scandium oxybromide in Pmmn, No. 59 / r²SCAN+rVV10 / shear modulus: 25.7 GPa / Young's modulus: 63.3 GPa / Poisson ratio: 0.23 / density: 3.87 g/cm³ / hydrostatic bulk modulus: 28.7 GPa / universal anisotropy index: 4.5
SrCaMg2 in P4/mmm, No. 123 / r²SCAN / shear modulus: 14.2 GPa / Young's modulus: 35.4 GPa / Poisson ratio: 0.25 / density: 2.14 g/cm³ / hydrostatic bulk modulus: 23.3 GPa / universal anisotropy index: 2.3
Sc3Co2Si3 in Cmcm / r²SCAN / shear modulus: 86.2 GPa / Young's modulus: 211 GPa / Poisson ratio: 0.22 / density: 4.49 g/cm³ / hydrostatic bulk modulus: 126 GPa / universal anisotropy index: 0.09
ScHfNi2Ga4 in Amm2, No. 38 / r²SCAN / shear modulus: 81.4 GPa / Young's modulus: 204 GPa / Poisson ratio: 0.25 / density: 8.53 g/cm³ / hydrostatic bulk modulus: 136 GPa / universal anisotropy index: 0.55
Tl2UF6 in Immm, No. 71 / r²SCAN+U / shear modulus: 8.9 GPa / Young's modulus: 24.8 GPa / Poisson ratio: 0.40 / density: 7.38 g/cm³ / hydrostatic bulk modulus: 41.5 GPa / universal anisotropy index: 5.5
BaPd4Si4 in I4/m, No. 87 / r²SCAN / shear modulus: 41.3 GPa / Young's modulus: 111 GPa / Poisson ratio: 0.34 / density: 6.81 g/cm³ / hydrostatic bulk modulus: 115 GPa / universal anisotropy index: 1.6
ScNbAl2 in P4/mmm, No. 123 / r²SCAN / shear modulus: 58.8 GPa / Young's modulus: 150 GPa / Poisson ratio: 0.28 / density: 4.50 g/cm³ / hydrostatic bulk modulus: 113 GPa / universal anisotropy index: 2.1
Sr3Pt7B2 in R-3m, No. 166 / r²SCAN / shear modulus: 63.2 GPa / Young's modulus: 165 GPa / Poisson ratio: 0.30 / density: 13.1 g/cm³ / hydrostatic bulk modulus: 139 GPa / universal anisotropy index: 0.34